First-principles data

* bixbyite In2O3 in Ia-3, Cr on In's site, charge +1, spin 1, on the In site with 6 O at a mean 2.19 Å, about C2 symmetry, nucleus: In with 6 O at 2.13 to 2.26 Å, 3.33 Å from the atom with the most spin, mean of 2 alike: HSE06 (remark: the isotropic part lacks core polarization) smallest-magnitude principal component of the indium-115 hyperfine interaction 42.9 MHz, ¹¹⁵In A-tensor principal component (middle in magnitude) 43.0 MHz, largest-magnitude principal component of the indium-115 hyperfine interaction 48.1 MHz